{"compound": "ordered ZnSe0.125Te0.875", "space_group": "No. 25", "method": "PBEsol", "effective mass of electrons [mₑ]": 0.09}
{"compound": "ScAg2SbS4", "space_group": "No. 10", "method": "r²SCAN", "remark": "doubtful", "effective mass of electrons [mₑ]": 0.22}
{"compound": "SrPS4", "space_group": "P-1", "method": "LDA", "remark": "doubtful", "effective mass of electrons [mₑ]": 1.65}
{"compound": "B2PN", "space_group": "No. 6", "method": "GFN1-xTB (tight binding)", "remark": "doubtful", "effective mass of electrons [mₑ]": 0.77}
{"compound": "LaCrO3", "space_group": "No. 167", "system": "(10-10) biaxial strain, ε = -3%", "method": "PBEsol", "remark": "doubtful", "effective mass of electrons [mₑ]": 0.83}
{"compound": "KMgBiI6", "space_group": "No. 149", "method": "PBEsol", "effective mass of electrons [mₑ]": 0.91}
{"compound": "C20H8N2S4", "space_group": "No. 4", "system": "at 1.5 gigapascals", "method": "rev-vdW-DF2", "remark": "doubtful", "effective mass of electrons [mₑ]": 8.03}
{"compound": "Rb2Al2BiAsH2", "space_group": "No. 6", "system": "-0.8% [010] uniaxial strain", "method": "r²SCAN", "effective mass of electrons [mₑ]": 0.15}
{"compound": "SrCu2O2", "space_group": "No. 141", "system": "+0.75% [110] uniaxial strain", "method": "r²SCAN", "effective mass of electrons [mₑ]": 0.34}
{"compound": "AgHgSI", "space_group": "No. 51", "method": "LDA", "effective mass of electrons [mₑ]": 0.23}
{"compound": "AuGaGeSe4", "space_group": "No. 82", "method": "PBEsol", "effective mass of electrons [mₑ]": 0.08}
{"compound": "LaAuO2", "space_group": "Pnnm", "method": "optB88-vdW", "effective mass of electrons [mₑ]": 0.45}
{"compound": "rhombohedral In2O3", "system": "applied [0001]–[1-100] shear of +1.5%", "experiment": "unstrained In2O3 (Ia-3): electron mass = 0.3 m_e (crystalline)", "method": "PBEsol", "remark": "doubtful: the differences between the cells may be largely numerical noise or rounding", "effective mass of electrons [mₑ]": 0.15}
{"compound": "NaAg3HfTe4", "space_group": "No. 215", "method": "AK13", "effective mass of electrons [mₑ]": 1.82}
{"compound": "C5N4", "space_group": "No. 161", "system": "applied [1-100]–[11-20] shear of +2.25%", "method": "rev-vdW-DF2", "remark": "doubtful", "effective mass of electrons [mₑ]": 2.24}
{"compound": "C4H9NO4Se", "space_group": "No. 7", "system": "at 3 gigapascals", "method": "r²SCAN+D3(BJ)-ATM", "effective mass of electrons [mₑ]": 2.00}
{"compound": "Cs3SbO4", "space_group": "Imm2", "method": "HSE06", "effective mass of electrons [mₑ]": 0.42}
{"compound": "ordered Sn0.5Si0.5O2", "space_group": "No. 9", "method": "optB88-vdW", "effective mass of electrons [mₑ]": 0.52}
{"compound": "Na8SF6", "space_group": "R-3", "method": "r²SCAN", "effective mass of electrons [mₑ]": 0.51}
{"compound": "C5FeO5", "space_group": "No. 15", "method": "HSE06+D3", "effective mass of electrons [mₑ]": 3.74}
{"compound": "SrMgSn2O6", "space_group": "No. 146", "system": "at the lattice parameters of MgCdSn2O6", "method": "MS1", "effective mass of electrons [mₑ]": 0.33}
{"compound": "LiYRhSb", "space_group": "F-43m", "method": "HSE06", "effective mass of electrons [mₑ]": 0.33}
{"compound": "HCl", "space_group": "No. 62", "system": "at 1.5 gigapascals", "method": "LDA", "effective mass of electrons [mₑ]": 0.67}
{"compound": "Y2ScBiS6", "space_group": "No. 12", "system": "at the lattice parameters of Y2LuScS6", "method": "PBEsol", "remark": "doubtful: the gap is so narrow that the bands may be inverted", "effective mass of electrons [mₑ]": 0.33}
{"compound": "Al2Si2O7", "space_group": "No. 227", "system": "at the lattice parameters of Sc2Si2O7", "method": "PBEsol", "effective mass of electrons [mₑ]": 0.33}
{"compound": "wurtzite ZnTe", "space_group": "P63mc", "system": "+2% uniaxial strain along [11-20], other dimensions held", "experiment": "unstrained ZnTe (phase not stated): electron mass = 0.122 m_e (3.5 K, cyclotron resonance)", "method": "AM05", "effective mass of electrons [mₑ]": 0.08}
{"compound": "Sr3Bi2O4Te2", "space_group": "R-3m", "method": "HSE06+D3(BJ)", "effective mass of electrons [mₑ]": 0.47}
{"compound": "Ga2Al4P3Sb3", "space_group": "P-4m2", "system": "-2.4% biaxial strain in the (001) plane", "method": "PBEsol", "effective mass of electrons [mₑ]": 0.27}
{"compound": "C5H5BrClN", "space_group": "No. 29", "system": "at 0.5 gigapascals", "method": "rVV10", "effective mass of electrons [mₑ]": 3.11}
{"compound": "SnAsSe", "space_group": "No. 52", "method": "r²SCAN+rVV10", "remark": "doubtful", "effective mass of electrons [mₑ]": 0.38}
{"compound": "Mg4ZnS5", "space_group": "R3m", "system": "+0.75% uniaxial strain along [11-20]", "method": "AK13", "effective mass of electrons [mₑ]": 0.45}
{"compound": "C18H16N4O2", "space_group": "No. 2", "system": "at 6 gigapascals", "method": "HSE06+D3(BJ)", "effective mass of electrons [mₑ]": 3.62}